Task: estimate the r²SCAN+U result for SnTiTl₄O₆ (Pmn2₁) (temperature: 300).
Answer: lattice thermal conductivity along the most conductive direction at 300 K (BTE, r2SCAN+U) 1.31 W/m-K, κl,avg (300 K, isotopically pure, BTE, r²SCAN+U) 0.87 W/m-K, relative weight of four-phonon processes in the scattering of heat-conducting phonons at 300 K (r2SCAN+U Boltzmann transport) 21.2 %, mean free path at which the normalized cumulative κph reaches 0.5 at 300 K in r²SCAN+U BTE calculations 5.1 nm, κL along a at 300 K (BTE, r2SCAN+U) 1.31 W/m-K and b-axis κL at 300 K from the phonon BTE with r2SCAN+U 0.57 W/m-K

Q: What does strained cells' levels (r²SCAN, without spin-orbit coupling) give for Sn₅AlNa (P1) (temperature: 900, bands: hse06, carriers: holes, doping: 19)?
A: The hole deformation potential Ξh is 1.7 eV.

Q: What does strained cells' stresses (r²SCAN) give for Cu6HgTi2Se8 (P-4m2) (temperature: 300, bands: hse06, carriers: electrons, doping: 19)?
A: The longitudinal elastic modulus (AMSET input) is 67 GPa.

Q: What does r²SCAN give for PdAsP (Cc) (temperature: 300)?
A: The c-axis lattice thermal conductivity at 300 K from the Boltzmann transport equation with r2SCAN is 38.18 W/m-K and the r2SCAN isotope effect P = (κ_pure − κ_nat)/κ_nat on the lattice thermal conductivity at 300 K is 4.6 %.